Formula  Theory  Remark  Result
P63/mmc PtSb(10-10) on Pnma SrIn2O4(100)  r2SCAN+rVV10 with HSE06 band edges  this method failed a lab check: a barrier's change between two metals on one substrate  ΦBn 0.69 eV; ΦBp 2.80 eV
Cr(110) on Ga2O3(010) (β-gallia structure)  r2SCAN+rVV10 with HSE06 band edges  the interface didn't stay intact  ΦBn 0.36 eV
cubic KHgF₃(100) with a trigonal Ho₂O₂Se(0001) overlayer  r2SCAN+rVV10  -  work of separation (WoS) 1.56 J m⁻²; shortest nearest-neighbour distance across the interface 2.08 Å; dipole potential step across the interface 0.16 eV
Cr(110) in contact with TiO₂(001) (anatase type)  r2SCAN+rVV10  -  separation between the metal and substrate slabs 1.37 Å
crystalline Ru on amorphous ZrO2 with 2 O/nm² between them  r2SCAN meta-GGA  a learned potential made the glass  separated-electrode WF 5.467 eV; rigid work of separation 1.877 J m⁻²
Sn(100) on LaScO3(100) (orthorhombic perovskite structure)  r2SCAN+rVV10  this method failed a lab check: a work of adhesion's change between two substrates  interfacial cleavage energy 0.86 J m⁻²; W_adh (upper limit 2 × metal surface energy) 0.86 J m⁻²; contact angle 63 °
orthorhombic BaB₂Se₆(001) grown on tetragonal CdZnTe₂(100) [zincblende (110)]  r2SCAN+rVV10 with HSE06 band edges  -  ΔEv (BaB₂Se₆ relative to CdZnTe₂) -0.72 eV; ΔEc (BaB₂Se₆ relative to CdZnTe₂) 0.34 eV
tetragonal BiOF(001) with a mullite-type Bi₂Al₄O₉(010) overlayer  r2SCAN+rVV10  -  work of separation (WoS) 0.21 J m⁻²; shortest nearest-neighbour distance across the interface 2.64 Å; dipole potential step across the interface 0.00 eV
Cr₃Nb electrode on Al₂O₃  r2SCAN with HSE06 band edges  a learned potential made the glass; doubtful  ΦBp 4.39 eV
Zr₅Si₃/Si(110) contact, with Al segregation  r2SCAN meta-GGA  -  energy per unit interface area 0.75 J m⁻²
Ir(111) in contact with Mg-ended cubic perovskite-type KMgF₃(001)  r2SCAN+rVV10  -  separation between the metal and substrate slabs 2.71 Å
WTe₂/WSi₂N₄ van der Waals heterostructure  r2SCAN+rVV10 with HSE06 band edges  -  ΔEc (WTe₂ relative to WSi₂N₄) -0.567 eV